First-principles data

rSCAN predicts that a (010)-oriented surface of orthorhombic CrAs2 (chromium diarsenide) (Cmc21, No. 36) (17.0 Å film) has a vacuum work function of 5.00 eV.
HISS predicts that a rhombohedral TiNbMo4Ru2(11-20) slab (R-3m, No. 166) (8.8 Å film) has a vacuum work function of 4.64 eV.